Calculations on a regular As-As bond with added H near the interface of Al2O3 on As-terminated GaAs(001) (1.0 Å into the GaAs from interface 1, the upper As-terminated (001) face of GaAs against Al2O3) with HSE06 (remark: one site in one model; includes a wider rearrangement of the stack; not checked against measurements) yield an E_bind(H) referenced to H interstitial 7.3 Å deep in GaAs, EF at valence-band maximum of GaAs, positive for binding of 0.32 eV.